Calculated properties

DFT-LDA run on PbSi5 (C2/m), +1.2% (001) biaxial strain finished: energy relative to the unstrained structure = 3.176 meV per atom, mean in-plane stress σ_∥ (positive = tensile) = 1.896 GPa